First-principles data

PET-MAD-S 1.6 (machine-learned potential) gives vacancy-ordered double perovskite Cs2PtCl6 (Fm-3m) (-0.5% uniaxial strain along [111]) a strain energy Es of 0.058 meV/atom and a uniaxial stress σ (positive in tension) of -0.108 GPa. Stillinger-Weber (force field) predicts that ordered CdS0.2Se0.8 (R3m) ((001) in-plane biaxial strain of +2%) has a strain energy Es of 7.703 meV/atom and a mean in-plane normal stress in the tension-positive convention of 2.223 GPa. PBEsol+D3(BJ) gives 2H β-GaSe ((0001) in-plane biaxial strain of +1.6%) a strain energy Es of 4.313 meV/atom and a mean in-plane normal stress in the tension-positive convention of 1.838 GPa. CHGNet 0.3.0 (machine-learned potential) predicts that K1 La1 O4 Ti1 (P4/nmm) (under biaxial strain of +2% in the (001) plane, other dimensions fixed) has a strain energy Es of 7.034 meV/atom and a mean in-plane normal stress in the tension-positive convention of 3.568 GPa. GGA-PBE gives Ga3 O6 Y1 (R3) ((0001) in-plane biaxial strain of -3%) (remark: doubtful) a strain energy Es of 24.35 meV/atom and a harmonic average of the effective mass of holes over crystal directions of 4.481 m₀. PET-OMat-S (machine-learned potential) predicts that La4Mn3FeSi4 (Pmm2) (+3% biaxial strain in the (001) plane) has a strain energy Es of 13.39 meV/atom and a mean in-plane normal stress in the tension-positive convention of 3.270 GPa. MACE-MPA-0 (machine-learned potential) predicts that ordered Ba0.5Sr0.5RuO3 (Amm2) ((001) in-plane biaxial strain of -2.4%) has a strain energy Es of 12.35 meV/atom and a mean in-plane normal stress in the tension-positive convention of -6.323 GPa. GGA-PBEsol gives Ca1 Co2 Zn9 (P6/mmm) ((0001) in-plane biaxial strain of -2.4%) a strain energy Es of 7.985 meV/atom and a mean in-plane normal stress in the tension-positive convention of -3.301 GPa. PET-MAD-S 1.6 (machine-learned potential) predicts that Ag2 W3 (Fmmm) ((100) in-plane biaxial strain of +1.2%) has a strain energy Es of 3.473 meV/atom and a mean in-plane normal stress in the tension-positive convention of 2.795 GPa. PET-OMAD-S (machine-learned potential) predicts that MoRh (R-3m) (-1% biaxial strain in the (0001) plane) has a strain energy Es of 4.849 meV/atom and a mean in-plane normal stress in the tension-positive convention of -5.670 GPa. MACE-MPA-0+D3(BJ) (machine-learned potential) gives Ag1 Nb1 S3 (R3c) (+1.2% axial strain in the [1-100] direction) a strain energy Es of -12.52 meV/atom and a uniaxial stress σ (positive in tension) of 0.848 GPa. rev-vdW-DF2 gives Bi2 Ge1 Sb2 Te7 (P-3m1) (+3% axial strain in the [11-20] direction) a strain energy Es of 4.501 meV/atom and a uniaxial stress σ (positive in tension) of 1.499 GPa. GGA-PBE predicts that Ba1 Bi1 Cd1 F1 (P4/nmm) (-1% axial strain in the [001] direction) has a strain energy Es of 0.220 meV/atom and a uniaxial stress σ (positive in tension) of -0.255 GPa. GGA-PBE predicts that Ba2 Sn1 (Pnma) (+1.5% axial strain in the [001] direction) has a strain energy Es of 0.920 meV/atom and a uniaxial stress σ (positive in tension) of 0.459 GPa. r²SCAN predicts that Hf2 O8 Sn1 Zr1 (P1) (+2.4% axial strain in the [001] direction) has a strain energy Es of 4.330 meV/atom and a uniaxial stress σ (positive in tension) of 4.761 GPa. GGA-PBE gives Ge2 Si1 (C2/m) ((001) in-plane biaxial strain of -0.5%) a strain energy Es of 0.529 meV/atom and a mean in-plane normal stress in the tension-positive convention of -0.774 GPa. PET-MAD-S 1.6 (machine-learned potential) predicts that HgSnN2 (R3m) (-2.4% uniaxial strain along [11-20]) has a strain energy Es of 2.446 meV/atom and a uniaxial stress σ (positive in tension) of -2.110 GPa. r²SCAN predicts that Bi1 Nb1 Te4 (Imma) ((010) in-plane biaxial strain of +1%) has a strain energy Es of 0.890 meV/atom and a mean in-plane normal stress in the tension-positive convention of 0.438 GPa. GFN1-xTB (tight binding) gives Co1 Ni4 Si10 (Immm) (+1% axial strain in the [001] direction) a strain energy Es of 0.266 meV/atom and a uniaxial stress σ (positive in tension) of 0.623 GPa. MACE-MPA-0 (machine-learned potential) predicts that Co2 Ir1 Ti1 (P4/mmm) ((110) in-plane biaxial strain of -0.5%) has a strain energy Es of 0.743 meV/atom and a mean in-plane normal stress in the tension-positive convention of -1.883 GPa. GGA-PBE predicts that ordered InSb0.25P0.75 (P-43m) ((001) in-plane biaxial strain of +2.4%) has a strain energy Es of 7.127 meV/atom and a mean in-plane normal stress in the tension-positive convention of 1.639 GPa. PET-OMat-S (machine-learned potential) predicts that Mg3Zn5S7Se (P3m1) (-2% biaxial strain in the (11-20) plane) has a strain energy Es of 5.693 meV/atom and a mean in-plane normal stress in the tension-positive convention of -2.055 GPa. LDA predicts that a two-dimensional structure of Mo1 Te2 (biaxially strained in plane by +4%) has a strain energy Es of 35.90 meV/atom and a mean in-plane 2D stress (positive = tensile) of 4.016 N/m. PET-OMat-S (machine-learned potential) predicts that ordered In0.375Ga0.5Al0.125As (Pm) (under biaxial strain of +2% in the (001) plane, other dimensions fixed) has a strain energy Es of 7.946 meV/atom and a mean in-plane normal stress in the tension-positive convention of 2.370 GPa. EAM (force field) predicts that Cu1 Pt7 (Fm-3m) (+0.5% axial strain in the [110] direction) has a strain energy Es of 0.241 meV/atom and a uniaxial stress σ (positive in tension) of 1.062 GPa. SevenNet-0 (machine-learned potential) predicts that Mo1 Na2 O6 Re1 (R-3) (+1.2% shear, axes [1-100] and [0001]) has a strain energy Es of 0.132 meV/atom and a shear component of the stress tensor of 0.318 GPa. GGA-PBEsol predicts that Ag3 Au1 I4 In4 N4 (C2) (-1.2% axial strain in the [010] direction) has a strain energy Es of 0.475 meV/atom and a uniaxial stress σ (positive in tension) of -0.547 GPa. EAM (force field) gives Co1 Fe3 Ni2 (C2/m) ((001) in-plane biaxial strain of +3%) a strain energy Es of -1.062 meV/atom and a mean in-plane normal stress in the tension-positive convention of -1.899 GPa. PET-OMAD-S (machine-learned potential) predicts that HfTi3Si2Ge2 (Pm) (-0.75% biaxial strain in the (001) plane) has a strain energy Es of 1.292 meV/atom and a mean in-plane normal stress in the tension-positive convention of -1.778 GPa. PET-OMat-S (machine-learned potential) predicts that Fe1 Mn1 Ni6 (P4/mmm) (uniaxial [001] strain of +1.6%, laterally clamped) has a strain energy Es of 2.146 meV/atom and a uniaxial stress σ (positive in tension) of 3.867 GPa. rigid-ion Morse (force field) predicts that Mg2 O6 Si1 Ti1 (R3) (-3.6% axial strain in the [0001] direction) has a strain energy Es of 11.30 meV/atom and a uniaxial stress σ (positive in tension) of -10.19 GPa. LDA gives Cs1 F3 Tl1 (Fm-3m) ((001) in-plane biaxial strain of +1%) a strain energy Es of 0.749 meV/atom and a mean in-plane normal stress in the tension-positive convention of 0.972 GPa.